ScZn2 in P-62m, W substituting for Sc, 1 in 9 by r2SCAN → density of states within about 0.4 eV of the Fermi level 0.456 states/eV per atom
ScPtNiSn in F-43m, Sn(Pt)⁰ defect, 32-atom simulation cell by HSE06 → density of states within about 0.4 eV of the Fermi level 0.343 states/eV per atom